Relaxed structures from a DFT study of randomly placed Co atoms on Si sites in Co2Si (Pnma); 12.0 per 100 lattice sites, or 36% of the Si sites, begun with parallel moments

They can include metastable forms, forms that only their symmetry keeps from distorting, and reference structures, such as a clean host or a free molecule. Many lattices were held, and may come from another functional. Learned potentials proposed many of the starting structures, and made any amorphous part.

A periodic cell (151 Co and 41 Si atoms, net moment 151.3 μB), relaxed in PBEsol with the lattice free:
192
Lattice="-9.5437 -3.6952 -7.0007 -9.5708 3.7006 7.0339 0.009 11.0938 -7.0173" pbc="T T T"
Co -11.682 8.339 -12.088
Si -8.035 6.505 -11.26
Co -10.346 6.479 -10.958
Co -8.706 4.641 -10.076
Co -8.73 8.317 -10.086
Co -13.504 8.327 -10.029
Si -11.024 4.659 -9.769
Si -11.046 8.322 -9.789
Co -6.263 8.315 -9.764
Co -7.358 2.812 -8.972
Co -12.188 6.515 -8.89
Co -7.402 6.475 -8.923
Co -12.195 10.107 -8.863
Co -9.753 2.758 -8.581
Co -9.771 6.444 -8.569
Co -5.012 6.48 -8.586
Co -14.57 10.191 -8.566
Co -9.8 10.218 -8.616
Co -5.032 10.172 -8.605
Si -8.579 0.939 -7.794
Co -8.653 8.322 -7.77
Si -13.444 4.614 -7.684
Si -8.621 4.617 -7.742
Co -13.498 8.327 -7.691
Co -3.882 8.334 -7.742
Co -11.103 0.936 -7.461
Co -6.322 4.624 -7.453
Co -15.96 8.302 -7.477
Co -6.351 8.3 -7.458
Co -11.138 4.628 -7.444
Co -11.138 8.32 -7.446
Co -7.959 -0.916 -6.587
Co -7.973 2.783 -6.572
Co -17.515 10.17 -6.569
Co -7.97 10.195 -6.583
Co -3.211 10.193 -6.555
Co -12.776 2.781 -6.525
Co -12.753 6.465 -6.519
Co -7.966 6.458 -6.54
Co -3.213 6.459 -6.526
Co -12.733 10.179 -6.513
Si -10.487 -0.914 -6.279
Si -10.469 2.785 -6.296
Si -15.216 6.524 -6.265
Si -10.438 6.482 -6.284
Si -5.657 6.461 -6.275
Co -15.198 10.146 -6.263
Si -10.425 10.144 -6.274
Co -5.652 10.161 -6.265
Si -0.934 10.188 -6.258
Si -5.698 2.793 -6.244
Co -9.321 -2.767 -5.49
Co -9.335 0.931 -5.503
Co -9.361 4.621 -5.476
Co -14.083 0.877 -5.39
Co -4.547 4.586 -5.407
Co -14.136 4.657 -5.403
Co -9.287 8.34 -5.424
Co -4.513 8.332 -5.388
Co -18.895 8.369 -5.417
Co -14.066 8.341 -5.347
Co -11.705 0.945 -5.095
Co -6.942 0.892 -5.064
Co -16.502 4.604 -5.052
Co -11.704 8.295 -5.056
Co -6.894 8.329 -5.108
Co -2.151 8.267 -5.063
Co -16.487 8.37 -5.065
Co -16.448 12.016 -5.13
Co -6.89 11.983 -5.113
Co -11.665 12.082 -5.091
Co -11.745 4.626 -5.033
Co -6.973 4.632 -5.037
Si -8.034 -0.96 -4.264
Si -8.103 2.768 -4.274
Co -12.78 -0.899 -4.18
Si -12.84 2.763 -4.202
Co -3.239 2.794 -4.228
Si -3.247 6.432 -4.181
Si -17.645 6.476 -4.222
Si -12.829 6.456 -4.174
Si -8.045 6.495 -4.207
Co -12.786 10.185 -4.195
Co -8.023 10.159 -4.249
Co -3.273 10.177 -4.244
Co -10.325 -0.949 -3.977
Co -10.395 2.76 -3.975
Co -10.356 6.487 -3.951
Co -5.568 6.455 -3.952
Co -5.592 -0.913 -3.943
Co -15.147 2.757 -3.915
Co -5.578 2.778 -3.929
Co -15.153 6.497 -3.937
Co -0.821 6.493 -3.939
Co -15.122 10.17 -3.934
Co -10.324 10.15 -3.942
Co -5.568 10.177 -3.935
Co -8.755 0.906 -3.093
Co -18.298 4.627 -3.052
Co -8.736 4.624 -3.088
Co -13.559 0.941 -2.988
Co -3.947 0.919 -3.041
Co -13.511 4.612 -3.036
Co -3.978 4.63 -3.009
Co -13.506 8.321 -3.002
Co -8.764 8.305 -3.023
Co -3.967 8.305 -3.03
Co -13.526 12.038 -3.012
Co -8.757 12.019 -3.04
Si -15.875 0.903 -2.794
Co -11.109 0.887 -2.782
Si -6.253 0.939 -2.78
Si -6.266 4.623 -2.769
Co -1.506 4.609 -2.782
Si -11.067 8.342 -2.771
Co -6.306 8.32 -2.756
Si -6.281 12.03 -2.79
Co -15.814 4.633 -2.719
Co -11.024 4.622 -2.728
Si -15.809 8.334 -2.747
Co -11.056 12.017 -2.739
Co -7.393 2.794 -1.969
Co -7.422 -0.927 -1.922
Co -2.635 -0.92 -1.911
Co -16.926 2.744 -1.917
Co -12.174 2.76 -1.891
Co -2.617 2.761 -1.908
Co -7.399 6.424 -1.884
Co -12.153 6.503 -1.918
Co -2.594 6.495 -1.913
Co -7.412 10.192 -1.935
Co -12.195 10.185 -1.846
Co -9.809 2.739 -1.658
Co -0.219 2.811 -1.573
Co -9.792 6.459 -1.564
Co -5.016 6.51 -1.566
Co -5.031 10.112 -1.57
Co -9.806 10.197 -1.567
Co -14.567 2.814 -1.543
Co -4.987 2.774 -1.52
Co -14.553 6.456 -1.548
Co -9.802 13.849 -1.538
Si -8.684 0.943 -0.755
Si -18.202 0.927 -0.719
Si -13.452 0.924 -0.665
Si -3.906 0.92 -0.696
Si -13.451 4.627 -0.706
Co -8.684 4.595 -0.745
Si -3.858 4.643 -0.706
Si -13.429 8.313 -0.679
Si -8.638 8.355 -0.722
Si -8.721 12.008 -0.69
Co -6.373 0.94 -0.466
Co -1.574 0.93 -0.466
Co -15.891 0.933 -0.447
Co -11.111 0.91 -0.431
Co -11.147 4.626 -0.439
Co -6.361 4.594 -0.445
Co -15.884 4.653 -0.402
Co -11.11 8.304 -0.442
Co -6.351 8.35 -0.408
Co -11.162 12.047 -0.412
Co -7.97 2.744 0.428
Co -12.75 2.783 0.475
Co -3.237 2.768 0.46
Co -12.784 6.47 0.463
Co -8.009 6.48 0.457
Co -7.988 10.182 0.477
Co -10.395 2.787 0.732
Si -10.499 6.45 0.746
Co -15.21 2.783 0.783
Si -5.689 2.762 0.762
Co -5.692 6.47 0.762
Co -10.46 10.185 0.768
Co -14.066 0.889 1.649
Co -9.285 0.906 1.636
Co -9.301 4.618 1.606
Co -14.103 4.693 1.637
Co -9.352 8.301 1.559
Co -4.509 0.942 1.652
Co -11.709 4.579 1.935
Co -6.942 4.667 1.897
Co -11.707 8.365 1.91
Co -8.074 2.759 2.742
Si -12.851 2.774 2.8
Si -8.032 6.487 2.813
Co -10.346 6.459 3.045
Co -10.376 2.799 3.09
Co -5.582 2.778 3.067
Co -8.766 4.63 3.966
Si -11.073 4.657 4.249
Co -7.41 2.772 5.056

A periodic cell (151 Co and 41 Si atoms, net moment 149.2 μB), relaxed in PBEsol with the lattice free:
192
Lattice="4.7831 -11.0496 0.0202 9.5593 7.3628 0.0428 0.0627 0.0012 14.0733" pbc="T T T"
Co 6.369 -8.29 0.471
Co 6.386 -4.606 0.501
Co 11.164 -4.595 0.499
Co 1.569 -0.915 0.466
Co 6.377 -0.932 0.464
Co 11.154 -0.91 0.505
Co 6.363 2.75 0.494
Co 11.128 2.761 0.493
Si 3.857 -4.601 0.745
Si 8.721 -4.609 0.678
Si 3.881 -8.258 0.76
Si 3.844 -0.94 0.756
Co 8.695 -0.938 0.778
Co 3.918 2.767 0.755
Si 8.656 2.755 0.773
Co 8.649 6.453 0.799
Co 5.001 -10.091 1.599
Co 4.982 -6.432 1.582
Co 9.81 -6.396 1.628
Co 4.978 -2.768 1.568
Co 9.81 -2.824 1.618
Co 5.003 0.876 1.581
Co 9.771 0.947 1.608
Co 9.765 4.576 1.608
Co 7.402 -6.49 1.94
Co 7.405 -2.739 1.934
Co 2.623 0.964 1.933
Co 2.581 -2.758 1.988
Co 12.19 -2.758 1.975
Co 7.395 0.857 1.959
Co 12.141 0.929 2.036
Co 7.4 4.61 1.95
Si 6.288 -8.282 2.846
Si 6.281 -4.612 2.833
Co 11.051 -4.605 2.823
Si 1.46 -0.892 2.774
Si 6.289 -0.946 2.833
Si 10.997 -0.913 2.788
Si 6.257 2.716 2.79
Si 10.986 2.772 2.811
Co 3.948 -4.596 3.045
Co 8.728 -4.606 3.038
Co 3.951 -8.298 3.079
Co 3.962 -0.923 3.073
Co 8.722 -0.936 3.101
Co 3.958 2.754 3.075
Co 8.678 2.768 3.095
Co 8.722 6.454 3.106
Co 5.57 -10.125 4.005
Co 10.35 -6.472 3.991
Co 5.584 -6.44 3.996
Co 5.58 -2.781 3.976
Co 10.328 -2.75 3.996
Co 5.549 0.904 3.984
Co 10.347 0.917 4.002
Co 10.357 4.616 4.003
Si 3.284 -6.449 4.227
Co 8.029 -6.449 4.291
Si 3.283 -2.756 4.253
Co 8.01 -2.783 4.306
Si 12.8 -2.788 4.295
Co 3.216 0.928 4.299
Co 8 0.895 4.303
Si 8.057 4.639 4.28
Co 2.084 -4.555 5.083
Co 2.117 -0.972 5.123
Co 11.678 -0.974 5.125
Co 6.882 2.822 5.124
Co 6.879 -8.24 5.214
Co 11.658 -4.606 5.195
Co 6.884 -0.974 5.196
Co 6.838 -4.624 5.262
Co 9.253 -4.604 5.336
Co 4.461 -4.618 5.384
Co 9.283 -0.918 5.448
Co 4.488 2.742 5.413
Co 9.251 2.725 5.426
Co 4.515 -8.298 5.452
Co 4.513 -0.883 5.45
Co 9.323 6.468 5.505
Si 5.729 -10.106 6.341
Co 10.397 -6.425 6.333
Co 10.458 -2.78 6.327
Si 5.705 0.929 6.3
Si 10.378 0.956 6.336
Co 5.543 -6.409 6.42
Co 5.615 -2.83 6.352
Co 10.393 4.572 6.367
Co 3.105 -6.437 6.506
Co 7.946 -6.437 6.641
Co 3.165 -2.76 6.581
Co 8.008 0.902 6.637
Co 7.94 4.616 6.593
Co 7.971 -2.79 6.653
Co 12.779 -2.78 6.653
Co 3.26 0.926 6.651
Co 1.635 -0.921 7.505
Co 6.387 -0.91 7.534
Co 11.18 -0.883 7.51
Co 11.256 2.741 7.547
Co 6.434 2.765 7.509
Co 6.426 -8.293 7.58
Co 6.51 -4.608 7.623
Co 11.26 -4.613 7.567
Co 4.074 -4.641 7.723
Si 8.852 -4.619 7.735
Co 3.977 -8.236 7.761
Si 3.954 -0.938 7.788
Si 8.716 -0.948 7.8
Si 3.956 2.782 7.79
Co 8.765 2.789 7.81
Si 8.769 6.409 7.809
Co 5.057 -10.147 8.62
Co 9.843 -2.758 8.636
Co 5.085 0.956 8.641
Co 5.147 -6.453 8.748
Co 9.886 -6.484 8.68
Co 5.105 -2.747 8.668
Co 9.904 0.943 8.707
Co 9.914 4.591 8.727
Co 12.337 0.905 8.941
Co 2.739 -2.782 8.962
Co 12.254 -2.723 9.022
Co 2.663 0.899 9.032
Co 7.507 0.918 8.974
Co 7.513 4.587 8.989
Co 7.505 -6.461 9.068
Co 7.466 -2.737 9.084
Co 6.384 2.736 9.843
Si 6.365 -8.3 9.895
Si 6.382 -4.605 9.919
Si 11.141 -4.587 9.864
Si 1.565 -0.929 9.851
Si 6.361 -0.892 9.877
Si 11.193 -0.896 9.872
Co 11.177 2.739 9.87
Co 4.058 -8.303 10.129
Co 4.07 -4.588 10.104
Co 8.834 -4.584 10.102
Co 4.05 -0.93 10.122
Co 8.863 -0.904 10.131
Co 4.061 2.721 10.132
Co 8.871 2.79 10.146
Co 8.81 6.443 10.156
Co 5.67 -10.145 11.044
Co 10.469 -6.428 11.034
Co 5.683 -2.742 11.046
Co 10.497 -2.75 11.014
Co 5.689 -6.453 11.077
Co 5.65 0.905 11.057
Co 10.429 0.895 11.072
Co 10.452 4.608 11.085
Co 3.333 -6.43 11.293
Si 3.39 -2.765 11.311
Si 8.221 -2.743 11.332
Si 3.37 0.885 11.314
Co 8.097 0.957 11.325
Si 8.142 4.605 11.329
Co 8.171 -6.454 11.351
Si 12.945 -2.773 11.361
Co 2.269 -0.932 12.126
Co 7.031 -8.33 12.165
Co 2.227 -4.572 12.157
Co 7.032 -4.564 12.16
Co 11.788 -4.6 12.208
Co 11.796 -0.969 12.207
Co 7.04 -0.936 12.159
Co 6.986 2.828 12.193
Co 4.635 -8.251 12.531
Co 4.621 -4.636 12.498
Co 9.398 -4.621 12.452
Co 9.397 -0.863 12.516
Co 9.395 2.73 12.54
Co 4.607 2.772 12.487
Co 4.659 -0.938 12.574
Co 9.419 6.435 12.552
Si 5.748 -10.148 13.372
Si 5.768 -6.429 13.371
Co 10.501 -6.435 13.376
Si 5.757 -2.789 13.374
Co 10.496 -2.758 13.366
Si 5.77 0.927 13.363
Si 10.558 0.915 13.392
Si 10.532 4.621 13.418
Co 3.292 -6.434 13.642
Co 8.047 -6.436 13.646
Co 3.278 -2.769 13.637
Co 8.047 -2.78 13.637
Co 3.276 0.905 13.636
Co 12.829 -2.732 13.681
Co 8.067 0.929 13.664
Co 8.041 4.583 13.656

A periodic cell (151 Co and 41 Si atoms, net moment 149.6 μB), relaxed in PBEsol with the lattice free:
192
Lattice="-9.5632 -7.3703 0.002 -9.5567 7.362 0.0005 0.0019 0.0019 -14.0852" pbc="T T T"
Co -12.79 2.763 -13.66
Co -12.743 -4.629 -13.631
Co -7.969 -4.588 -13.586
Co -17.555 -0.952 -13.633
Co -12.758 -0.915 -13.595
Co -7.978 -0.927 -13.551
Co -3.214 -0.925 -13.646
Co -7.98 2.76 -13.6
Co -10.404 -4.599 -13.393
Si -10.406 -0.918 -13.413
Co -10.446 2.738 -13.365
Si -5.675 2.771 -13.36
Si -10.471 6.467 -13.377
Co -15.248 -0.939 -13.326
Si -5.692 -0.916 -13.321
Si -15.259 2.776 -13.299
Co -9.321 -6.476 -12.492
Co -14.113 -2.789 -12.477
Co -9.327 -2.735 -12.472
Co -4.58 -2.75 -12.531
Co -14.125 0.935 -12.509
Co -9.328 0.901 -12.476
Co -4.566 0.923 -12.544
Co -9.353 4.621 -12.515
Co -11.71 -2.79 -12.176
Co -2.144 0.942 -12.175
Co -11.714 0.96 -12.167
Co -11.723 4.56 -12.163
Co -6.949 -2.76 -12.055
Co -16.488 0.874 -12.112
Co -6.941 0.93 -12.105
Co -6.931 4.621 -12.146
Si -12.789 -4.62 -11.277
Si -8.071 -4.615 -11.307
Si -17.59 -0.955 -11.274
Si -12.837 -0.929 -11.297
Si -3.262 -0.907 -11.322
Si -12.855 2.76 -11.336
Si -8.051 2.764 -11.268
Si -8.013 -0.893 -11.223
Co -10.371 -4.616 -11.054
Co -15.136 -0.911 -10.995
Co -10.363 -0.894 -11.046
Co -5.557 -0.93 -11.002
Co -15.151 2.748 -10.995
Co -10.364 2.761 -11.018
Co -5.552 2.756 -11.024
Co -10.359 6.411 -11.032
Co -8.704 -6.447 -10.125
Co -13.508 -2.766 -10.121
Co -8.7 -2.774 -10.114
Co -3.904 -2.769 -10.145
Co -13.479 0.928 -10.125
Co -8.734 0.924 -10.089
Co -3.957 0.912 -10.13
Co -8.726 4.603 -10.106
Si -11.043 0.935 -9.858
Co -11.023 -2.759 -9.85
Si -6.183 -2.766 -9.792
Si -15.765 0.917 -9.782
Co -6.265 0.922 -9.792
Co -1.471 0.911 -9.83
Si -11.03 4.581 -9.838
Co -6.267 4.597 -9.805
Co -12.166 -4.607 -8.969
Co -2.601 -0.976 -8.976
Co -12.166 -0.871 -8.976
Co -12.175 2.757 -8.956
Co -7.382 2.763 -8.953
Co -7.405 -4.603 -8.928
Co -7.37 -0.984 -8.931
Co -16.943 -0.873 -8.943
Co -9.805 -4.603 -8.737
Co -9.77 -0.947 -8.687
Co -5.01 2.767 -8.682
Co -9.771 6.465 -8.668
Co -14.553 -0.979 -8.622
Co -4.981 -0.864 -8.63
Co -14.535 2.757 -8.648
Co -9.757 2.767 -8.612
Co -8.652 -6.421 -7.789
Si -13.39 -2.776 -7.806
Co -8.642 -2.784 -7.782
Co -3.846 -2.77 -7.797
Co -13.413 0.921 -7.781
Si -8.578 0.93 -7.784
Si -3.817 0.935 -7.809
Si -8.595 4.588 -7.782
Co -11.094 -2.782 -7.525
Co -6.312 -2.773 -7.481
Co -15.883 0.91 -7.468
Co -11.062 0.902 -7.539
Co -6.276 0.942 -7.459
Co -1.529 0.933 -7.496
Co -11.083 4.641 -7.5
Co -6.286 4.594 -7.457
Co -12.74 -4.6 -6.595
Co -7.89 -4.608 -6.555
Co -17.524 -0.933 -6.593
Co -12.739 -0.95 -6.595
Co -7.942 -0.919 -6.579
Co -3.166 -0.891 -6.594
Co -12.683 2.753 -6.587
Co -7.94 2.766 -6.572
Si -10.376 -4.604 -6.361
Si -10.404 -0.962 -6.37
Si -15.222 -0.917 -6.269
Si -5.634 -0.929 -6.31
Si -15.11 2.736 -6.335
Co -10.396 2.775 -6.299
Si -5.634 2.777 -6.266
Si -10.401 6.482 -6.309
Co -4.498 -2.803 -5.457
Co -9.266 -2.736 -5.455
Co -9.275 0.853 -5.483
Co -4.51 0.969 -5.461
Co -9.294 -6.462 -5.441
Co -14.062 -2.758 -5.417
Co -14.037 0.893 -5.392
Co -9.287 4.67 -5.449
Co -11.683 -2.771 -5.168
Co -11.637 0.925 -5.225
Co -6.884 -2.782 -5.115
Co -6.918 0.934 -5.086
Co -2.146 0.924 -5.108
Co -16.481 0.957 -5.088
Co -11.672 4.584 -5.136
Co -6.926 4.581 -5.072
Co -12.861 -4.589 -4.26
Co -17.61 -0.917 -4.261
Si -3.264 -0.912 -4.271
Co -12.812 2.71 -4.253
Si -8.115 2.747 -4.278
Si -8.04 -4.559 -4.209
Co -12.786 -0.904 -4.236
Co -7.973 -0.946 -4.216
Co -10.371 -4.592 -4.023
Co -15.143 -0.915 -3.953
Co -10.325 -0.938 -4.04
Co -5.532 -0.914 -4.011
Co -15.123 2.749 -3.956
Co -10.388 2.753 -3.986
Co -10.369 6.441 -3.959
Co -5.62 2.743 -3.929
Co -8.778 -6.404 -3.073
Co -13.609 -2.753 -3.05
Co -4.017 -2.749 -3.082
Co -8.833 0.904 -3.064
Co -4.013 0.908 -3.058
Co -8.767 4.577 -3.053
Co -8.839 -2.766 -3.036
Co -13.658 0.906 -3.001
Si -11.186 -2.757 -2.867
Co -11.216 0.893 -2.858
Co -6.359 -2.732 -2.779
Si -6.344 0.847 -2.785
Si -15.952 0.919 -2.775
Si -1.537 0.952 -2.818
Si -11.096 4.579 -2.811
Si -6.333 4.611 -2.765
Co -2.627 -0.928 -2.002
Co -12.258 -4.563 -1.926
Co -12.306 -0.979 -1.889
Co -17.027 -0.891 -1.912
Co -7.464 2.685 -1.942
Co -12.248 2.771 -1.934
Co -7.494 -4.581 -1.85
Co -7.514 -0.931 -1.794
Co -9.916 -0.893 -1.692
Co -9.885 -4.598 -1.642
Co -5.066 -0.951 -1.594
Co -14.66 -0.918 -1.55
Co -9.875 2.717 -1.631
Co -5.066 2.712 -1.565
Co -14.642 2.81 -1.566
Co -9.814 6.417 -1.573
Co -8.744 -6.42 -0.725
Co -13.558 -2.779 -0.713
Co -8.763 -2.766 -0.705
Si -3.921 -2.743 -0.741
Si -13.511 0.902 -0.698
Co -8.752 0.903 -0.713
Si -3.912 0.892 -0.744
Si -8.741 4.546 -0.72
Co -11.232 -2.735 -0.479
Co -11.205 0.892 -0.482
Co -1.637 0.905 -0.499
Co -11.173 4.611 -0.466
Co -6.441 4.567 -0.457
Co -6.419 -2.752 -0.41
Co -6.411 0.908 -0.427
Co -15.976 0.951 -0.429

A periodic cell (128 Co and 64 Si atoms, net moment 27.7 μB), relaxed in PBEsol with the lattice free:
192
Lattice="-9.601 -3.6709 -6.9645 -9.6009 3.671 6.9642 -0.0001 11.0099 -6.9628" pbc="T T T"
Co -11.82 8.257 -11.971
Co -7.019 8.257 -11.972
Si -8.158 6.422 -11.177
Co -10.431 6.422 -10.899
Co -8.772 4.587 -9.992
Co -13.572 8.257 -9.991
Co -8.772 8.257 -9.991
Si -11.044 4.587 -9.714
Si -11.044 8.257 -9.713
Si -6.244 8.257 -9.713
Co -12.184 6.422 -8.919
Co -7.383 6.422 -8.919
Co -9.783 -0.919 -8.49
Co -9.783 2.752 -8.49
Co -14.584 6.422 -8.49
Co -9.783 6.422 -8.489
Co -4.983 6.422 -8.489
Co -14.584 10.092 -8.489
Co -9.783 10.092 -8.489
Co -4.983 10.092 -8.489
Si -8.643 0.917 -7.697
Si -13.443 4.587 -7.696
Si -8.643 4.587 -7.696
Si -13.444 8.257 -7.695
Si -8.643 8.257 -7.696
Si -3.843 8.257 -7.695
Co -11.171 0.917 -7.418
Co -11.171 4.587 -7.418
Co -6.371 4.587 -7.418
Co -15.972 8.258 -7.417
Co -11.172 8.258 -7.417
Co -6.371 8.257 -7.417
Co -8.031 -0.918 -6.51
Co -12.831 2.752 -6.509
Co -8.031 2.752 -6.509
Co -12.832 6.422 -6.509
Co -8.031 6.422 -6.509
Co -3.231 6.422 -6.509
Co -17.632 10.092 -6.509
Co -12.832 10.092 -6.508
Co -8.031 10.092 -6.509
Co -3.231 10.092 -6.508
Si -10.559 -0.918 -6.233
Si -10.559 2.752 -6.232
Si -5.758 2.752 -6.232
Si -15.36 6.422 -6.232
Si -10.559 6.422 -6.232
Si -5.759 6.422 -6.232
Si -15.36 10.093 -6.231
Si -10.559 10.092 -6.231
Si -5.759 10.092 -6.231
Si -0.958 10.092 -6.231
Co -9.419 -2.753 -5.438
Co -9.419 0.917 -5.438
Co -14.22 4.587 -5.438
Co -9.419 4.588 -5.438
Co -4.619 4.587 -5.437
Co -14.22 8.258 -5.437
Co -9.419 8.258 -5.437
Co -4.619 8.258 -5.437
Co -11.819 0.917 -5.009
Co -7.019 0.917 -5.009
Co -16.62 4.587 -5.008
Co -11.82 4.587 -5.008
Co -7.019 4.587 -5.008
Co -2.219 4.587 -5.008
Co -16.62 8.257 -5.008
Co -11.82 8.257 -5.008
Co -7.019 8.257 -5.007
Co -2.219 8.257 -5.007
Co -11.819 11.928 -5.007
Co -7.019 11.927 -5.007
Si -12.958 -0.918 -4.214
Si -8.157 -0.918 -4.214
Si -12.958 2.752 -4.213
Si -8.157 2.752 -4.213
Si -3.357 2.752 -4.213
Si -17.759 6.423 -4.213
Si -12.958 6.423 -4.212
Si -8.158 6.423 -4.212
Si -3.357 6.423 -4.212
Si -12.958 10.093 -4.212
Si -8.158 10.093 -4.212
Si -3.357 10.093 -4.212
Co -10.431 -0.918 -3.936
Co -5.63 -0.918 -3.936
Co -15.231 2.752 -3.936
Co -10.431 2.752 -3.936
Co -5.63 2.752 -3.936
Co -15.231 6.423 -3.936
Co -10.431 6.423 -3.935
Co -5.63 6.423 -3.935
Co -0.83 6.423 -3.936
Co -15.231 10.093 -3.935
Co -10.431 10.093 -3.935
Co -5.63 10.093 -3.935
Co -13.572 0.917 -3.028
Co -8.772 0.917 -3.028
Co -3.971 0.917 -3.028
Co -18.373 4.588 -3.028
Co -13.572 4.588 -3.028
Co -8.772 4.588 -3.028
Co -3.971 4.587 -3.028
Co -13.572 8.258 -3.027
Co -8.772 8.258 -3.027
Co -3.971 8.258 -3.027
Co -13.572 11.928 -3.027
Co -8.772 11.928 -3.027
Si -15.845 0.917 -2.75
Si -11.044 0.917 -2.751
Si -6.244 0.917 -2.75
Si -15.845 4.587 -2.75
Si -11.044 4.587 -2.75
Si -6.244 4.587 -2.75
Si -1.443 4.587 -2.75
Si -15.845 8.258 -2.75
Si -11.044 8.257 -2.749
Si -6.244 8.258 -2.75
Si -11.044 11.928 -2.749
Si -6.244 11.928 -2.749
Co -12.183 -0.917 -1.956
Co -7.383 -0.918 -1.956
Co -16.984 2.753 -1.955
Co -12.183 2.753 -1.955
Co -7.383 2.753 -1.955
Co -2.582 2.753 -1.955
Co -16.984 6.423 -1.955
Co -12.183 6.423 -1.955
Co -7.383 6.423 -1.955
Co -2.582 6.423 -1.955
Co -12.183 10.093 -1.954
Co -7.383 10.093 -1.955
Co -14.584 2.752 -1.526
Co -9.783 2.752 -1.526
Co -4.982 2.752 -1.526
Co -14.584 6.423 -1.526
Co -9.783 6.423 -1.526
Co -4.982 6.423 -1.526
Co -9.783 10.093 -1.525
Co -9.783 13.763 -1.525
Si -18.244 0.917 -0.733
Si -13.443 0.918 -0.733
Si -8.643 0.917 -0.733
Si -3.843 0.917 -0.732
Si -13.443 4.588 -0.732
Si -8.643 4.588 -0.732
Si -3.842 4.588 -0.732
Si -13.443 8.258 -0.732
Si -8.643 8.258 -0.732
Si -8.643 11.928 -0.731
Co -15.972 0.918 -0.454
Co -11.171 0.918 -0.454
Co -6.371 0.918 -0.454
Co -1.57 0.918 -0.454
Co -15.972 4.588 -0.454
Co -11.171 4.588 -0.454
Co -6.371 4.588 -0.454
Co -11.171 8.258 -0.453
Co -6.371 8.258 -0.453
Co -11.171 11.929 -0.453
Co -12.831 2.753 0.455
Co -8.031 2.752 0.455
Co -3.231 2.752 0.455
Co -12.832 6.423 0.455
Co -8.031 6.423 0.455
Co -8.031 10.093 0.455
Si -15.359 2.753 0.732
Si -10.559 2.752 0.732
Si -5.758 2.753 0.732
Si -10.559 6.423 0.732
Si -5.758 6.423 0.732
Si -10.559 10.093 0.733
Co -14.22 0.918 1.526
Co -9.419 0.918 1.526
Co -4.619 0.918 1.526
Co -14.22 4.588 1.526
Co -9.419 4.588 1.526
Co -4.619 4.588 1.526
Co -9.419 8.258 1.527
Co -9.419 11.929 1.527
Co -11.819 4.588 1.956
Co -7.019 4.588 1.956
Si -12.958 2.753 2.751
Si -8.157 2.753 2.751
Si -8.157 6.423 2.751
Co -10.431 2.753 3.028
Co -5.63 2.753 3.028
Co -10.43 6.423 3.028
Co -8.771 4.588 3.936
Si -11.044 4.588 4.214
Co -12.183 2.754 5.009
Co -7.383 2.753 5.009
